Computed values

## beta-Li3N (P63/mmc), temperature: 300, doping: 21
r2SCAN meta-GGA results
peak power factor with holes at 300 K for 10 fs along the best axis: 17.6 μW/(cm K²)
ratio of the best axis's peak power factor with holes at 300 K to the worst axis's at that doping: 2.5